Computed values

Crystal	Space group	System	Functional	Remark	Result
Ta substituting for Zr in free-standing monolayer 1T-ZrS2	-	-	r²SCAN+rVV10	-	preferred charge state when the Fermi level lies at the middle of the band gap 1 e
Cu adatom defect in free-standing monolayer MoTe2 (2H phase)	-	-	dielectric-dependent range-separated hybrid r²SCAN	-	preferred charge state when the Fermi level lies at the middle of the band gap 1 e; maximum stable charge state 1 e; lowest stable charge state -1 e
0.25 ML O(hcp)/Ru(0001)-(2×2)	-	C atom (bonded to 2 H and 2 C; one of 2 alike) of intact adsorbed 3-hexyne, surface coverage 0.99 nm⁻²	PBEsol ΔSCF on r²SCAN+rVV10 geometries	not checked against measurements	core-level C 1s binding-energy shift (relative to C bonded to 2 H and 2 C in gaseous hexyne, after adding the adsorbate-free surface's work function) -1.31 eV
diamond-cubic Ge	Fd-3m	lattice vacancy, μ_tot(q = -3) = 1 μB, μ_tot(q = -4) = 0 μB	DD-r²SCAN	one charge would lose its carrier to a band; such barriers missed their lab check, and real ones can be far lower	classical barrier to electron trapping by the defect in charge state -3, from configuration-coordinate curves 0.03 eV; Marcus activation energy for electron capture by the defect in charge state -3 0.03 eV; non-radiative hole-capture barrier by Marcus theory, starting from charge state -4 1.91 eV
one added water molecule (whole or as two hydroxyls) in amorphous In-Ga oxide (In:Ga = 1:1)	-	at a site beside a void where it rests at charge 0 as two hydroxyls, with O bonded to In at 2.15 Å, Ga at 2.19 Å, In at 2.34 Å, and O bonded to In at 2.21 Å, In at 2.29 Å	HSE06 (relaxed in HSE06)	a learned potential made the glass; not checked against measurements, and a related check on crystals missed; one site in one model	energy difference ΔE (two hydroxyls minus intact molecule) -0.23 eV
elementary step CpH* → (Cp)* + H* over Ir(211)	-	-	RPBE//rev-vdW-DF2	not checked against measurements	reaction energy for separately adsorbed reactants and products -0.13 eV
heavily gallium-doped InAs (F-43m, 1.1×10²¹ dopant atoms/cm³ on 6.25% of the indium sites)	-	regular array of uncharged dopant atoms, r2SCAN+rVV10-optimized cell of the undoped host, spin-orbit effects omitted	HSE06 on r²SCAN geometries	this method missed its lab check	computed energy gap change due to doping, between the band edges of host character -0.046 eV
amorphous multicomponent oxide with In, Ga and Zn cations in a mole ratio of 10:1:1	-	In atom (with a share of the trapped electrons; neighbours O at 2.17, 2.19, 2.20 and 2.39 Å; nearest metal In at 2.97 Å; 1.95 Å from the defect) at an O vacancy holding one H (charge -1; as H on metal; the missing O was bonded to 3 In and 1 Zn; nearest metals In at 1.7 Å, In at 2.0 Å, In at 2.3 Å, In at 3.5 Å and In at 3.9 Å)	r²SCAN	such values missed their lab check, which had only other elements; a learned potential made the glass; it may ionize in a larger cell; metals trap two of the electrons, and in HSE06 such forms are almost never as stable as charge +1	quadrupole coupling constant C_Q of ¹¹⁵In -230 MHz; electric field gradient asymmetry parameter 0.76
zinc-blende InAs	F-43m	Sb incorporated on the In sublattice, q = +2	r²SCAN	the host's gap nearly or wholly closes in this functional	diagonal element of the isotropic on-site force-constant matrix of Sb 9.9 eV/Å²
dissociation of cyclo[CH2CH2CH2CH2CHCH]* into cyclo[CH2CH2CH2CHCHCH]* and H* on the Ru/Si-terminated (110) slab of CsCl-type RuSi	-	-	rev-vdW-DF2	this method missed its lab check	activation energy (Ea) relative to the adsorbed reactant state 0.83 eV; ETS − E(gas-phase reactant) -0.10 eV
the reaction Si2H6* → SiH3SiH2* + H* on Si-terminated CoSi2(111) precovered with 16.1 Si per nm²	-	1.12 nm² cell	optB88-vdW//rev-vdW-DF2	the same calculation in rev-vdW-DF2 missed its lab check on clean surfaces' barriers; the clean surface's value is doubtful; it binds differently on the clean surface	difference in gas-referenced transition-state energy between the covered and clean surfaces (covered − clean) 0.65 eV
Si(100)(2×1) with 0.5 ML NH2 and 0.5 ML H paired on each dimer, with NH2 confined to one side of the row	-	C atom (bonded to 3 H and In; one of 3 alike) of intact adsorbed InMe3, surface coverage 0.85 nm⁻²	r²SCAN ΔSCF on r²SCAN+rVV10 geometries	its lab check passed, but had no case like this	EB(C 1s) (adsorbate-free surface E_vac = 0, calibrated to one experimental line) 287.33 eV
Ni(PF3)4* decomposition to Ni(PF3)3* + PF3* on an Ni-terminated δ-Ni2Si(100) slab with axes labelled so that b < a < c	-	-	harmonic transition-state theory on RPBE//rev-vdW-DF2	the barrier may be too low, as DFT didn't follow the whole path; no saddle, as the path falls straight to the products; a reactant or product has no intact minimum	log10 of the fraction of gas-phase collisions with the surface that lead to reaction at 300 °C -16.6
gaseous SeS	-	name: selenium monosulfide	PBE0-D3(BJ)//ωB97X-D3(BJ)	this method's mean absolute error is over its lab check's limit	AEA 1.77 eV
HOCO + H channel of gas-phase HCOOH dissociation	-	parent molecule: formic acid	B2GP-PLYP-D3(BJ)//ωB97X-D3(BJ)	not checked against measurements	0 K bond dissociation energy 4.16 eV
gas-phase dissociative ionization e⁻ + ScH(vinyl)2 → ScH(vinyl)⁺ + C2H3 + 2 e⁻	-	-	B2GP-PLYP-D3(BJ)//ωB97X-D3(BJ)	not checked against measurements	0 K thermochemical limit for the reaction 9.70 eV
Hf0.5Zr0.5O2 (Pca2₁) doped with Ce at 6.25% of the cation sublattice	-	film orientation (001), biaxial strain -3%, one Hf15Zr15Ce2O64 SQS, switching path: uniform, via Pbcm, oxygen through the cation planes	r²SCAN	the same calculation in r2SCAN+rVV10 missed its lab check; real films switch at far lower fields	intrinsic Ec from the steepest slope of the path (forward) 21.2 MV/cm; backward-switching intrinsic Ec, from the steepest gradient of the energy–polarization path 16.9 MV/cm
melt-quenched amorphous InGaZnO4 (quench rate 270 K/ps)	-	24 Zn atoms, no defects, quench #3	r²SCAN	such values missed their lab check; a learned potential made the glass	site-averaged absolute value of C_Q for ⁶⁷Zn (all Zn sites) 22.9 MHz; magnitude of the ⁶⁷Zn quadrupole coupling constant C_Q averaged over the 18 atoms with 4 O nearest neighbors 21.5 MHz; magnitude of the ⁶⁷Zn quadrupole coupling constant C_Q averaged over the 5 atoms with 5 O nearest neighbors 22.8 MHz
α-Al2O3	R-3c	Ge incorporated on the Al sublattice adjacent to the H interstitial, ground-state configuration in each charge state	DD-r²SCAN	the supercell may bias an open shell's anisotropy; not checked against measurements	lowest principal value of the elastic dipole tensor for q = -1, EF = E_VBM (positive = expansive) 10.4 eV; intermediate principal component of the defect elastic dipole in charge state -1, Fermi energy at the valence-band maximum, positive for a defect that expands the host 26.6 eV; largest eigenvalue of the defect force-dipole tensor at charge -1, with the Fermi level at the valence band edge (positive when the defect expands the lattice) 26.6 eV
clean C54-TiSi2(001)	-	Cl atom (bonded to Si) of intact adsorbed SiHCl3, surface coverage 0.64 nm⁻²	r²SCAN+rVV10	the thin slab distorts; the surface is metastable, as it has a lower form; at best metastable, as a reacted form is lower	d(Cl–Si) 2.03 Å; vertical position with respect to the top non-H surface atom prior to adsorption 5.3 Å
Lu-doped wurtzite GaN with Lu on 4.17% of cation sites	-	fully relaxed, one Ga46Lu2N48 SQS, uniform switching through the layered hexagonal (P6_3/mmc) structure	r²SCAN+rVV10	not checked against measurements	polarisation switching barrier 454.3 meV per formula unit; ΔE(reversed − initial), same dopant site occupancy 0.0 meV per formula unit; ½ΔP on switching, c-axis component 131.8 μC/cm²
amorphous In-Zn-O with In:Zn = 1:3	-	Zn atom (bonded to 4 O and 1 H; to 4 O without the defect; 1.83 Å from the defect) at interstitial H (charge -1; as H on metal; nearest metals Zn at 1.7 Å, Zn at 1.8 Å, Zn at 2.5 Å, Zn at 2.6 Å and Zn at 3.0 Å)	HSE06 on r²SCAN geometries	such values missed their lab check; a learned potential made the glass; usually not the lowest form at this charge; includes a lasting rearrangement of the glass	⁶⁷Zn NMR quadrupolar coupling parameter C_Q -4.5 MHz
HfCl4 on hydroxylated β-Ga2O3(010) with 5.8 nm⁻² terminal and 5.8 nm⁻² bridging OH	-	molecular adsorbate, areal density 0.73 nm⁻²	r²SCAN+rVV10	-	surface preparation energy (distortion to the adsorption geometry) 1.05 eV; adsorbate distortion energy 1.41 eV; E_int between the deformed adsorbate and surface -4.98 eV; nonlocal dispersion contribution to the adsorption energy -0.47 eV; zero-point energy change upon adsorption (ΔZPE) 0.02 eV; highest normal-mode wavenumber of the adsorbate in the harmonic approximation 358 cm-1
bare RuAl(110)	-	surface Ru atom (bonded to 6 Al and 4 Ru, and to N of the adsorbate; 0.2 Å above the adsorbate-free surface's top heavy atom) beside intact adsorbed SiMe3(NMe2), coverage 1.00 per nm²	PBEsol ΔSCF on r²SCAN+rVV10 geometries	its lab check passed, but had no case like this	ΔBE(Ru 3d5/2) vs. the substrate peak 0.15 eV